Computed values

[DFT-HSE06] corundum (aluminum(III) oxide), nitrogen interstitial (Nᵢ), charge +2, spin 1/2, about C1 symmetry, nucleus: Al with 6 O at 1.81 to 2.03 Å, 2.55 Å from the atom with the most spin (remark: a lower, rearranged state exists; the isotropic part lacks core polarization): ²⁷Al Fermi contact coupling A_iso = 27.7 MHz, b(²⁷Al) = (A_∥ − A_iso)/2 = 2.68 MHz
[DFT-HSE06] wurtzite aluminium nitride (space group P6₃mc), phosphorus at the nitrogen position (PN), charge +1, spin 1/2, about C3v symmetry, nucleus: Al with 4 N at 1.88 to 1.90 Å, 3.63 Å from the atom with the most spin, mean of 6 alike (remark: the isotropic part lacks core polarization): ²⁷Al Fermi contact coupling A_iso = -1.89 MHz, b(²⁷Al) = (A_∥ − A_iso)/2 = 0.30 MHz